Calculated properties

compound  system  theory  remark  result
non-crystalline In-Zn oxide of metal composition In:Zn = 1:2  O atom (bonded to 2 In and 2 Zn; 3.82 Å from the defect) at interstitial H (charge -1; as a hydroxyl; nearest metals Zn at 2.4 Å, Zn at 2.4 Å, Zn at 2.4 Å, Zn at 2.4 Å and In at 2.5 Å)  DFT-r2SCAN  such values missed their lab check; a learned potential made the glass; it may ionize in a larger cell; metals trap two of the electrons, and in HSE06 such forms are almost never as stable as charge +1  C_Q(¹⁷O) -2.19 MHz; electric field gradient asymmetry parameter 0.72
non-crystalline In-Zn oxide of metal composition In:Zn = 5:1  O atom (bonded to 3 In at 2.03 to 2.08 Å), quenched structure 3, no defects  r²SCAN with semicore states  such values missed their lab check; a learned potential made the glass  C_Q(¹⁷O) 5.40 MHz
amorphous In-Zn oxide (In:Zn = 1:1)  O atom (bonded to 2 In and 2 Zn; 2.96 Å from the defect) at an O vacancy holding one H (charge +1; as H on metal; the missing O was bonded to 2 In and 2 Zn; nearest metals Zn at 1.9 Å, In at 2.1 Å, In at 2.2 Å, Zn at 2.3 Å and Zn at 3.0 Å)  DFT-r2SCAN  such values missed their lab check; a learned potential made the glass; the sign means little, as η is near 1  C_Q(¹⁷O) 3.38 MHz; electric field gradient asymmetry parameter 0.95
amorphous In-Zn oxide (In:Zn = 1:3)  O atom (bonded to 1 In and 3 Zn; 2.85 Å from the defect) at an O vacancy (charge +2; the missing O was bonded to 1 In and 2 Zn; nearest metals Zn at 2.2 Å, In at 2.2 Å, Zn at 2.2 Å, Zn at 2.5 Å and Zn at 2.8 Å)  DFT-r2SCAN  such values missed their lab check; a learned potential made the glass  C_Q(¹⁷O) -1.85 MHz; electric field gradient asymmetry parameter 0.79
non-crystalline Ga-Zn oxide of metal composition Ga:Zn = 1:1  O atom (bonded to 2 Ga and 1 Zn; 2.74 Å from the defect) at interstitial H (charge -1; as a hydroxyl; nearest metals Zn at 2.4 Å, Zn at 2.5 Å, Ga at 2.6 Å, Ga at 2.7 Å and Zn at 2.7 Å)  HSE06 on r²SCAN geometries  such values missed their lab check; a learned potential made the glass; metals trap two of the electrons; includes a lasting rearrangement of the glass  C_Q(¹⁷O) 6.16 MHz
amorphous phase of In-Ga-Zn-O with 1:1:2 cation stoichiometry  O atom (bonded to 1 In and 2 Zn; 3.25 Å from the defect) at an O vacancy (charge 0; the missing O was bonded to 1 In, 1 Ga and 2 Zn; nearest metals Zn at 1.8 Å, In at 1.9 Å, Zn at 1.9 Å, Ga at 2.5 Å and Zn at 3.4 Å)  LAK on r²SCAN geometries  such values missed their lab check; a learned potential made the glass  C_Q(¹⁷O) 4.04 MHz
non-crystalline Ga-Zn oxide of metal composition Ga:Zn = 2:1  O atom (bonded to 3 Ga; 3.83 Å from the defect) at interstitial H (charge -1; as H on metal; nearest metals Zn at 1.6 Å, Zn at 1.7 Å, Zn at 2.8 Å, Ga at 3.0 Å and Zn at 3.1 Å)  HSE06 on r²SCAN geometries  such values missed their lab check; a learned potential made the glass; usually not the lowest form at this charge  C_Q(¹⁷O) 5.98 MHz
non-crystalline Ga-Zn oxide of metal composition Ga:Zn = 5:1  O atom (neighbours Ga at 1.87 Å (which has 5 O), Ga at 1.90 Å (3 O), Ga at 1.91 Å (3 O); 2.25 Å from the defect) at an O vacancy with one H 2.8 Å away (charge -1; as H on metal; the missing O was bonded to 3 Ga; the metals nearest to the vacant site are Ga at 1.5 Å, Ga at 1.6 Å, Ga at 2.3 Å, Ga at 2.9 Å and Ga at 3.1 Å)  HSE06 on r²SCAN geometries  such values missed their lab check; a learned potential made the glass; metals trap two of the electrons  C_Q(¹⁷O) 4.13 MHz; electric field gradient asymmetry parameter 0.11